Within AM05, a neutral lutetium vacancy defect (VLu) in LuLiRb2Cl6 [#225] (40-atom cell) is found to have a computed largest spacing between adjacent energy levels near the Fermi level of 3.238 eV and a computed HOMO-LUMO gap of 0.000 eV. A neutral bromine vacancy defect (VBr) in PtTl2Cl5Br [#107] (36-atom cell) was studied in DD-r2SCANH, where its computed largest spacing between adjacent energy levels near the Fermi level equals 3.279 eV, its computed HOMO-LUMO gap equals 3.279 eV, its M_tot per cell equals 1 μ_B and its maximum site-projected spin moment equals 0.567 μ_B. A neutral Sn vacancy (site 1 of 3) in PbSn3S4 [Pm] (32-atom cell) was studied in DFT-HSE06, where its computed largest spacing between adjacent energy levels near the Fermi level equals 1.032 eV and its computed HOMO-LUMO gap equals 0.000 eV. A neutral hydrogen vacancy defect (VH) in PbFCl-type calcium hydride chloride (48-atom cell) was studied in DFT-r2SCAN, where its computed largest spacing between adjacent energy levels near the Fermi level equals 2.956 eV and its computed HOMO-LUMO gap equals 1.299 eV. A neutral rubidium self-interstitial (Rb_{i}) in AuRb4Br3 [#65] (32-atom cell) was studied in DFT-r2SCAN, where its computed largest spacing between adjacent energy levels near the Fermi level equals 3.385 eV and its computed HOMO-LUMO gap equals 0.086 eV. A neutral oxygen vacancy defect (VO) in TiBaLi2O4 [#121] (32-atom cell) was studied in DFT-PBEsol, where its computed largest spacing between adjacent energy levels near the Fermi level equals 2.734 eV and its computed HOMO-LUMO gap equals 1.440 eV. An arsenic-for-tellurium substitution (AsTe) in Ag2TeI4 [#87] (1 in 4) was studied in M06-SX, where its computed largest spacing between adjacent energy levels near the Fermi level equals 1.710 eV, its computed HOMO-LUMO gap equals 1.710 eV, its M_tot per cell equals 1 μ_B and its maximum site-projected spin moment equals 0.441 μ_B. Within DFT-HSE06, a bismuth-for-selenium substitution (BiSe) in Cd3Se2Te [#44] (1 in 10) is found to have a computed largest spacing between adjacent energy levels near the Fermi level of 0.773 eV and a computed HOMO-LUMO gap of 0.000 eV. Within B1WC, AgKCsSb [#11] is found to have a computed largest spacing between adjacent energy levels near the Fermi level of 1.778 eV and a computed HOMO-LUMO gap of 1.778 eV. Within PBE0, a magnesium-for-sodium substitution (MgNa) (6-fold site) in Na3Fr2I5 [#12] (1 in 9) is found to have a computed largest spacing between adjacent energy levels near the Fermi level of 2.870 eV, a computed HOMO-LUMO gap of 1.582 eV and a M_tot per cell of 1 μ_B. antifluorite Na2Se [Fm-3m] was studied in DFT-HSE06, where its computed largest spacing between adjacent energy levels near the Fermi level equals 3.023 eV and its computed HOMO-LUMO gap equals 3.023 eV. Experimentally, undoped Mg2Si (antifluorite, Fm-3m) has a band gap of 0.77 eV (0 K). A tin-for-silicon substitution (SnSi) in antifluorite magnesium silicide (1 in 16) was studied in DFT-r2SCAN, where its computed largest spacing between adjacent energy levels near the Fermi level equals 0.379 eV and its computed HOMO-LUMO gap equals 0.379 eV. ScBr2I [C2/m] was studied in rVV10, where its computed largest spacing between adjacent energy levels near the Fermi level equals 2.201 eV and its computed HOMO-LUMO gap equals 2.201 eV. In the lab, SiO2 (phase not stated) shows a band gap of 8.8 eV. Within r2SCANh, silica [#1] is found to have a computed largest spacing between adjacent energy levels near the Fermi level of 7.392 eV and a computed HOMO-LUMO gap of 7.392 eV. Within DFT-HSE06, a neutral aluminum self-interstitial (Al_{i}) in AlGaIn4As6 [#6] (24-atom cell) is found to have a computed largest spacing between adjacent energy levels near the Fermi level of 0.621 eV and a computed HOMO-LUMO gap of 0.000 eV. Within DFT-HSE06, Ga substituting for Sn in AgSnAsTe3 [P21/m] (1 in 4) is found to have a computed largest spacing between adjacent energy levels near the Fermi level of 0.447 eV and a computed HOMO-LUMO gap of 0.000 eV. Within DFT-HSE06, Ge substituting for Ga (site 2 of 3) in In3Ga3PAs5 [Cm] (16.7% Ge) is found to have a computed largest spacing between adjacent energy levels near the Fermi level of 0.282 eV and a computed HOMO-LUMO gap of 0.000 eV. Ga4P3Sb [#121] was studied in DFT-HSE06, where its computed largest spacing between adjacent energy levels near the Fermi level equals 1.623 eV and its computed HOMO-LUMO gap equals 1.623 eV. S substituting for O (site 2 of 6) in Ca4LaB3O10 [Cm] (10% S) was studied in DFT-HSE06, where its computed largest spacing between adjacent energy levels near the Fermi level equals 4.762 eV and its computed HOMO-LUMO gap equals 4.762 eV. Within HSE12s, Ge substituting for B in Mg3BN3 [P4/mmm] (1 in 8) is found to have a computed largest spacing between adjacent energy levels near the Fermi level of 1.263 eV, a computed HOMO-LUMO gap of 0.000 eV and a maximum site-projected spin moment of 0.210 μ_B. A neutral selenium self-interstitial (Se_{i}) in BiKSSe [#160] (28-atom cell) was studied in BLYP, where its computed largest spacing between adjacent energy levels near the Fermi level equals 1.072 eV and its computed HOMO-LUMO gap equals 1.072 eV. Nb2Cs5S4Br9 [#71] was studied in DD-r2SCANH, where its computed largest spacing between adjacent energy levels near the Fermi level equals 4.289 eV and its computed HOMO-LUMO gap equals 4.289 eV. Within DFT-HSE06, a neutral Se-on-Mg antisite (site 1 of 3) in Mg3S2Se [Cc] (48-atom cell) is found to have a computed largest spacing between adjacent energy levels near the Fermi level of 2.377 eV and a computed HOMO-LUMO gap of 2.377 eV. Within DFT-PBEsol, S substituting for Te (site 2 of 3) in Cd2ZnTe3 [Cc] (1 in 18) is found to have a computed largest spacing between adjacent energy levels near the Fermi level of 0.750 eV and a computed HOMO-LUMO gap of 0.750 eV.